According to HSE06 on r2SCAN geometries, an In atom (bonded to 4 O; 3.07 Å from the defect) at interstitial H (charge -1; as H on metal; nearest metals Zn at 1.7 Å, In at 1.9 Å, Ga at 2.9 Å, In at 3.1 Å and Ga at 3.5 Å) in amorphous InGaZnO4 generated with a cooling rate of 270 K/ps (remark: such values missed their lab check, which had only other elements; a learned potential made the glass; usually not the lowest form at this charge; includes a lasting rearrangement of the glass; the sign means little, as η is near 1) has a ¹¹⁵In quadrupole coupling C_Q (eQV_zz/h) of -242 MHz.